First-principles data

tetragonal FrCsPtH₂ (space group I4mm, #107) was studied in HSE06, where its ΔE vs. P4/mmm order equals -0.187 meV/atom.
Within MS2, tetragonal HfZrNb₂Ga₂ (space group I4mm, #107) (remark: doubtful: it includes the strain energy of another functional's geometry) is found to have a ΔE vs. P4/mmm order of 0.015 meV/atom.
Within TM, rhombohedral La₂SbSe (space group R3̄m, #166) (remark: doubtful: it includes the strain energy of another functional's geometry) is found to have a ΔE vs. P4/mmm order of -13.72 meV/atom.
orthorhombic Pb₃CdS₄ (space group Imma, #74) was studied in HSE06 (remark: doubtful: it includes the strain energy of another functional's geometry), where its ΔE vs. P4/mmm order equals -13.11 meV/atom.
Within HSE06, Pd2AgCu3 (space group I4/mmm) (I4/mmm order with 67% unlike pairs) (remark: doubtful: it includes the strain energy of another functional's geometry) is found to have a ΔE vs. P4/mmm order of -10.57 meV/atom.
Within HISS, cubic InGaSe₂ (space group Fd3̄m, #227) (remark: doubtful: it includes the strain energy of another functional's geometry) is found to have a ΔE vs. P4/mmm order of -36.35 meV/atom.
tetragonal Zr₃RuZn₂ (space group I4/mmm, #139) (I4/mmm order with 67% unlike pairs) was studied in SG4 (remark: doubtful: it includes the strain energy of another functional's geometry), where its ΔE vs. P4/mmm order equals 49.89 meV/atom.
Within HSE06, tetragonal Sc₃HfAg₄ (space group I4/mmm, #139) (I4/mmm order with 42% unlike pairs) (remark: doubtful: it includes the strain energy of another functional's geometry) is found to have a ΔE vs. P4/mmm order of -1.642 meV/atom.
tetragonal Ca₂LaIn₉ (space group I4/mmm, #139) (I4/mmm order with 56% unlike pairs) was studied in HSE06 (remark: doubtful: it includes the strain energy of another functional's geometry), where its ΔE vs. P4/mmm order equals 3.247 meV/atom.
Within MACE-MPA-0 (machine-learned potential), orthorhombic AgGa₆Sn (space group Amm2, #38) (remark: doubtful: the cells may differ in a second way, such as a distortion that only some of them made, so their differences needn't come from the stated change) is found to have a ΔE vs. P4/mmm order of 0.747 meV/atom.
Within r²SCAN, tetragonal TiAu₄Zn₃ (space group I4₁/amd, #141) (remark: doubtful: it includes the strain energy of another functional's geometry) is found to have a ΔE vs. P4/mmm order of 16.92 meV/atom.
tetragonal HfMn₂Ni₉ (space group I4/mmm, #139) (I4/mmm order with 67% unlike pairs) was studied in r²SCAN+rVV10 (remark: doubtful: it includes the strain energy of another functional's geometry), where its ΔE vs. P4/mmm order equals 14.46 meV/atom.
Within MACE-MPA-0 (machine-learned potential), orthorhombic Pb₂SeTe (space group Imma, #74) is found to have a ΔE vs. P4/mmm order of -14.92 meV/atom.
orthorhombic Cu₆MgGe (space group Cmmm, #65) (Cmmm order) was studied in LDA (remark: doubtful: it includes the strain energy of another functional's geometry), where its ΔE vs. P4/mmm order equals 3.773 meV/atom.
cubic Sc₂AsSb (space group Fd3̄m, #227) was studied in AM05 (remark: doubtful: it includes the strain energy of another functional's geometry), where its ΔE vs. P4/mmm order equals -50.92 meV/atom.
tetragonal Sc₄Ru₃Pd (space group I4/mmm, #139) was studied in revTPSS (remark: doubtful: it includes the strain energy of another functional's geometry), where its ΔE vs. P4/mmm order equals 0.601 meV/atom.
tetragonal LaAg₂AlPb (space group I4₁/amd, #141) was studied in r²SCAN (remark: doubtful), where its ΔE vs. P4/mmm order equals -23.49 meV/atom.
monoclinic ScAu₆Zn (space group Cm, #8) was studied in AM05 (remark: doubtful: it includes the strain energy of another functional's geometry), where its ΔE vs. P4/mmm order equals 0.303 meV/atom.
Within BEEF-vdW, rhombohedral PdHgIn₄ (space group R3̄m, #166) (remark: doubtful: it includes the strain energy of another functional's geometry) is found to have a ΔE vs. P4/mmm order of -0.116 meV/atom.
tetragonal Co₃GaAl₂ (space group I4/mmm, #139) (I4/mmm order with 67% unlike pairs) was studied in SCAN (remark: doubtful: it includes the strain energy of another functional's geometry), where its ΔE vs. P4/mmm order equals -3.768 meV/atom.
Within MS-PBEl, HfTa2Mn3 (space group I4/mmm) (I4/mmm order with 67% unlike pairs) (remark: doubtful: it includes the strain energy of another functional's geometry) is found to have a ΔE vs. P4/mmm order of 4.750 meV/atom.
Within r²SCAN, orthorhombic CaSnS₂ (space group Imma, #74) is found to have a ΔE vs. P4/mmm order of 23.33 meV/atom.
rhombohedral CdHgSe₂ (space group R3̄m, #166) was studied in r²SCAN+SOC (remark: doubtful: it includes the strain energy of another functional's geometry), where its ΔE vs. P4/mmm order equals 19.68 meV/atom.
tetragonal Mg₃NbIr₄ (space group I4/mmm, #139) was studied in mBEEF (remark: doubtful: it includes the strain energy of another functional's geometry), where its ΔE vs. P4/mmm order equals 23.66 meV/atom.
orthorhombic Ba₃CaS₄ (space group Pmma, #51) was studied in optB88-vdW (remark: doubtful: it includes the strain energy of another functional's geometry), where its ΔE vs. P4/mmm order equals -2.314 meV/atom.
Within HISS, orthorhombic ZrPd₆Ga (space group Amm2, #38) (remark: doubtful: it includes the strain energy of another functional's geometry) is found to have a ΔE vs. P4/mmm order of 17.90 meV/atom.